First-principles data

tetragonal ordered Ba₀.₅Sr₀.₅TiO₃ (I4mm), N substituting for O (N_O) (6-fold site), 1 in 18 | PBE+U | total spin magnetic moment of the cell 1 Bohr magnetons | maximum local spin moment 0.625 Bohr magnetons
rhombohedral PbZnSeTe (R3m) | PBE+D3(BJ) | ΔEf -0.24 eV atom⁻¹
cubic calcium fluoride (Fm3̄m), O substituting for F (O_F), 1 in 32 | r²SCAN+rVV10 | ΔE_sub 4.95 eV
monoclinic Cu₅Zn₂ (C2/m), (0 0 1) surface, 5.8 Å film | LDA (remark: doubtful: it includes the strain energy of another functional's geometry) | surface energy 2.33 J m-2